Calculations on monoclinic (P21/c) HfO2 with Sc on 6.25% of the cation sites and compensating vacancies on 1.56% of the O sites (clamped to the polar phase's (001) plane at +3% biaxial strain, in its own lowest orientation, one quasi-random Hf30Sc2O63 cell) with PBEsol (remark: not checked against measurements) yield a mean static dielectric constant at fixed strain of 18.5, a static out-of-plane κ at fixed strain, long and twofold axes in the film plane of 20.2, a mean electronic dielectric constant of 4.90, a lowest principal low-frequency permittivity at constant strain, electronic plus ionic of 16.0, a middle eigenvalue of the static dielectric tensor at fixed strain of 19.2 and a highest principal static relative permittivity at constant strain of 20.3.
Calculations on the rupture of the boron–oxygen bond of B(OH)2–OSi(OH)3, a molecular model of borosilicate glass, through H3O⁺-mediated acid hydrolysis in water (no further explicit waters, etchant at 1 mol/L, associative path) with ωB97M-V/SMD//B3LYP-D4 (remark: this method missed its lab check; with so few waters the separated reactants lie too high, so the etchant seems too reactive) yield a contribution of the gas-phase electronic energy to Δ‡G at T = 25 °C of 100.3 kJ mol⁻¹, a solvation contribution to the Gibbs free energy of activation (implicit solvent, 25 °C) of -24.3 kJ mol⁻¹, a zero-point component ΔE_ZPE of the Gibbs activation energy at 25 °C of -3.8 kJ mol⁻¹, a thermal enthalpy term ΔH‡_therm of the Gibbs energy of activation at 25 °C of -0.5 kJ mol⁻¹ and a −TΔS‡ at 25 °C of 4.8 kJ mol⁻¹.
With HSE06, we obtain for molecular O2 at an interstitial site in a-InGaZnO4 with a reduced density of 5.24 g/cm³ (void-adjacent site where it sits as triplet O2 in charge state 0, neither O bonded to a metal, EF at the CBM, relative to O2 gas) (remark: a learned potential made the glass; not checked against measurements, and a related check on crystals missed; without dispersion; one site in one model; includes a lasting rearrangement of the glass) an energy required to form the defect in charge state -1 of -0.33 eV and an energy required to form the defect in charge state -2 of -1.28 eV.
With harmonic transition-state theory on optB88-vdW//rev-vdW-DF2, we obtain for the reaction H2* → 2 H* on Al/Ni-terminated NiAl(110) precovered with 8.5 Cl per nm² (lateral cell area: 0.94 nm²) (remark: the same calculation in rev-vdW-DF2 missed its lab check on clean surfaces' barriers) a log₁₀ of the forward rate constant kf (s⁻¹) at 200 °C of 1.4, a log₁₀ of the forward rate constant kf (s⁻¹) at 300 °C of 2.8, a log₁₀ of the forward rate constant kf (s⁻¹) at 400 °C of 3.8, a lg(k_rev/s⁻¹) at 300 °C, site-normalised, unit coverages of 12.0 and a log10(sr) at 300 °C, with sr the reactive sticking coefficient without blocking by the layer of -8.6.
With r2SCAN-D4//ωB97X-D3(BJ), we obtain for gaseous Mo(PhEt)(CO)⁻ (doublet, anion of: carbonyl(ethylbenzene)molybdenum) an Eel(quartet) − Eel(doublet) of 0.27 eV.
With r2SCAN, we obtain for Cl on O's site in amorphous Ga-Zn oxide (Ga:Zn = 1:1) (charge -1, as a chloride ion, with two electrons trapped near it, with Cl bonded to Zn at 2.43 Å, Zn at 2.52 Å, Zn at 2.56 Å, Zn at 2.64 Å) (remark: a learned potential made the glass; the ion has left its site, so it's more like an interstitial near a neutral vacancy) a highest harmonic wavenumber of the defect with the host atoms frozen of 229 1/cm and a net Bader charge of that chlorine atom of -0.67 e.
Calculations on monoclinic (P21/c) HfO2 with Gd on 6.25% of the cation sites and compensating vacancies on 1.56% of the O sites (clamped to the polar phase's (111) plane at 0% biaxial strain, in its own lowest orientation, one quasi-random Hf30Gd2O63 cell) with r2SCAN+rVV10 (remark: not checked against measurements; the monoclinic phase is strongly distorted) yield a mean static dielectric constant at fixed strain of 25.1, a clamped out-of-plane static permittivity, long axis ≈55° and twofold axis ≈55° from the film normal, normal within its acute angle of 22.6, a mean electronic dielectric constant of 4.52, a lowest principal low-frequency permittivity at constant strain, electronic plus ionic of 16.2, a middle eigenvalue of the static dielectric tensor at fixed strain of 22.8 and a highest principal static relative permittivity at constant strain of 36.2.
With HSE06 on r2SCAN geometries, we obtain for a Ga atom (bonded to 4 O at 1.79 to 1.90 Å) in non-crystalline In–Ga–Zn oxide with [In]:[Ga]:[Zn] = 2:1:1 (quenched sample no. 7, free of defects) (remark: such values missed their lab check; a learned potential made the glass) a ⁷¹Ga NMR quadrupolar coupling parameter C_Q of -16.7 MHz.
With r2SCAN+rVV10, we obtain for the reaction BH3(g) → BH2* + H* (dissociative adsorption; BH2 goes to the C atom and H to the Si atom) at an atom of a step's edge and a top atom bonded to it (bare C and bare Si) on H-precovered 4H-SiC(0001) surface with bilayer steps, bare only where the reaction needs open sites (lateral cell area of 2.62 nm²) (remark: this method missed its lab check on barriers; no saddle was found; the barrier from the intact adsorbed state is unknown) a forward barrier from the beginning of the reaction path of 0.00 eV.
With binary-encounter-Bethe (BEB) theory on Hartree-Fock orbitals with an ωB97M-V threshold, we obtain for gaseous InF3(PMe3) (name: trifluoro(trimethylphosphine)indium) (remark: not checked against measurements) a 100 eV total electron ionisation (EI) cross-section of 16.7 Å², a 200 eV total electron ionisation (EI) cross-section of 14.4 Å², a 500 eV total electron ionisation (EI) cross-section of 9.05 Å² and a 1000 eV total electron ionisation (EI) cross-section of 5.66 Å².
Calculations on a C atom (in C4H8O; bonded to 3 H and C) of reacted butanal (inserted into a surface Si-O bond) on SiO2 (amorphous, 4.1 surface F per nm²) (adsorption density 0.69 nm⁻²) with PBEsol ΔSCF on r2SCAN+rVV10 geometries (remark: not checked against measurements; one small patch, and a learned potential made the glass; the surface is metastable, as it has a lower form; other products may be lower) yield a core-level C 1s binding-energy shift (relative to C bonded to 3 H and C in gaseous butanal) of -0.31 eV.
Calculations on the aqueous reaction HF + SiH(NH2)2(NHSiH3) → SiH3(NH2) + SiHF(NH2)2 (undissociated molecules at 1 mol/L in pure water, no explicit solvent) with ωB97M-V/C-PCM//B3LYP-D4 (remark: checked against only a few measurements) yield a ΔG of reaction (25 °C) of -84.4 kJ mol⁻¹.
Calculations on non-polar orthorhombic (Pbcn) HfO2 with Sc on 12.5% of the cation sites and F on 6.25% of the anion sites (stress-free, one quasi-random Hf28Sc4O60F4 cell) with PBEsol (remark: not checked against measurements) yield a computed Eg (counting any defect levels) of 4.71 eV.
Calculations on a Ga dopant on a Hf site neighboring H at an interstitial site (Ga_Hf–H_i) in ordered Hf0.5Zr0.5O2 in Pc (polar orthorhombic phase, Hf and Zr in alternate (001) planes, charge -2, atom: Hf with 1 H at 1.98 Å and 7 O at 2.06 to 2.47 Å, 2.0 Å from the defect) with PBEsol ΔSCF on r2SCAN geometries (remark: such values missed their lab check, which had only other elements; the frozen core may make Hf's shifts 10 to 20% too large) yield a Hf 4f binding energy shift with respect to the pristine bulk of -0.44 eV.
With rev-vdW-DF2, we obtain for R-stacked bilayer WSe2 sliding from the AbA BcB to the AbA CaC configuration (biaxial strain of +2%, stacking sequence read from the bottom up, capital letters denote anions) (remark: not checked against measurements; sensitive to the choice of valence shells) an interlayer binding energy of 21.98 meV/Å², an interlayer sliding barrier of 17.91 meV per unit cell, an energy barrier per unit area for interlayer sliding of 1.826 meV/Å² and a maximum interlayer shear stress of 476 MPa.
Calculations on the aqueous cleavage of the Si-O bond of Si(OSi(OH)3)(OH)2-OSi(OH)3 (a cluster model of SiO2) by HF (plus 3 explicit H2O, etchant conc. 1 M, proceeding associatively) with PBE0-D3(BJ)/SMD//B3LYP-D4 (remark: this method missed its lab check) yield a Gibbs free energy of the product complex relative to the separated reactants at 25 °C of -5.1 kJ mol⁻¹.